AuKC<sub>2</sub> in P4<sub>2</sub>/mmc; rMS-RPBEl; calculated band gap E<sub>g</sub>: 2.31 eV
InTi<sub>8</sub>(001) in I4/mmm, d<sub>slab</sub> = 5.9 Å; PBEsol; calculated band gap E<sub>g</sub>: 0.00 eV
SnRh<sub>6</sub>Mg<sub>5</sub>(010) in Cmmm, d<sub>slab</sub> = 19.7 Å; HISS; calculated band gap E<sub>g</sub>: 0.00 eV
AlHg<sub>2</sub>CuTe<sub>3</sub>Se in Pc; HSE06; calculated band gap E<sub>g</sub>: 0.94 eV
ZrCu2Sn in P63/mmc, (10-10) surface, 7.4 Å film; HSE06; calculated band gap E<sub>g</sub>: 0.00 eV
Al<sub>2</sub>Au<sub>2</sub>Sr(100) in P4/nmm, d<sub>slab</sub> = 8.9 Å; HSE06; calculated band gap E<sub>g</sub>: 0.00 eV
Ti<sub>8</sub>SiGeC<sub>4</sub>S<sub>2</sub> in Imm2; LDA; calculated band gap E<sub>g</sub>: 0.00 eV
IrLaMgGe<sub>2</sub>, slab model of the (100) surface, ≈12 Å thick, La → Y substitution at the outermost La sites; HISS; calculated band gap E<sub>g</sub>: 0.00 eV